Computed values

MgBi2O6 (P-421m) by MACE-MPA-0 (machine-learned potential) (remark: without LO-TO splitting) => highest-frequency Γ mode without LO–TO splitting 586 1/cm
Sc2NiSi4 (Ibam) by SevenNet-l3i5 (machine-learned potential) (remark: without LO-TO splitting) => highest-frequency Γ mode without LO–TO splitting 418 1/cm
TiNb2Si2 (P4/mbm) by PET-OMat-S (machine-learned potential) (remark: without LO-TO splitting) => highest-frequency Γ mode without LO–TO splitting 464 1/cm
CdZn2STe2 (C222) by MACE-MPA-0 (machine-learned potential) (remark: without LO-TO splitting) => highest-frequency Γ mode without LO–TO splitting 230 1/cm
Mg2Ga2S2Se3 (P-3m1) by SevenNet-l3i5+D3(BJ) (machine-learned potential) (remark: without LO-TO splitting) => highest-frequency Γ mode without LO–TO splitting 417 1/cm
NaBaAgHfS4 (I-4) by GGA-PBEsol (remark: without LO-TO splitting) => highest-frequency Γ mode without LO–TO splitting 367 1/cm
Al2CS (I-42d) by GGA-PBEsol (remark: without LO-TO splitting) => highest-frequency Γ mode without LO–TO splitting 762 1/cm
Ba3Ag2Sb4 (C2/m) by GGA-PBEsol (remark: without LO-TO splitting) => highest-frequency Γ mode without LO–TO splitting 160 1/cm
ZrSi5C6 (P-4m2) by GGA-PBEsol (remark: without LO-TO splitting) => highest-frequency Γ mode without LO–TO splitting 872 1/cm
Cd3GeO (Pm-3m) by MACE-MPA-0 (machine-learned potential) (remark: without LO-TO splitting) => highest-frequency Γ mode without LO–TO splitting 301 1/cm
ordered Sn0.5Si6.5C (P-42m) by MACE-MPA-0 (machine-learned potential) (remark: without LO-TO splitting) => highest-frequency Γ mode without LO–TO splitting 498 1/cm
Nb6Mg3Ag (Amm2) by GGA-PBEsol (remark: without LO-TO splitting) => highest-frequency Γ mode without LO–TO splitting 279 1/cm
TiMnIrNi (P4_2/mmc) by PET-OMat-S (machine-learned potential) (remark: without LO-TO splitting) => highest-frequency Γ mode without LO–TO splitting 275 1/cm
SrZn4Ge3 (P4/mmm) by HSE (remark: without LO-TO splitting) => highest-frequency Γ mode without LO–TO splitting 239 1/cm
Zr3Pd3Al2Ga (Amm2) by MACE-MPA-0 (machine-learned potential) (remark: doubtful: it relaxed to a cell whose proportions differ from the given one's by over 8%; without LO-TO splitting) => highest-frequency Γ mode without LO–TO splitting 284 1/cm
Sc3O (P6_3/mcm) by r²SCAN (remark: without LO-TO splitting) => highest-frequency Γ mode without LO–TO splitting 550 1/cm